silicon(IV) oxide (SiO2) (P6222), (10-10) biaxial strain, ε_∥ = +2%, ε_⊥ = 0 / HSE06@PBE / computed band gap E_g: 7.32 eV [expt.: unstrained SiO2 (phase not stated): band gap = 9.2 eV]
MgZn2Se3 (Imm2) / RPBE / CBM effective mass: 0.15 m_0